Calculated properties

Calculations on RuNi [R-3m] ((0001)-plane biaxial strain: +0.8%) with DFT-LDA (remark: doubtful) yield a mean in-plane stress σ∥ (positive = tensile) of 4.939 GPa. With r2SCAN meta-GGA, we obtain for SrPb3 [Pm-3m] (-3% biaxial strain in the (001) plane, other dimensions held) a mean in-plane stress σ∥ (positive = tensile) of -3.054 GPa.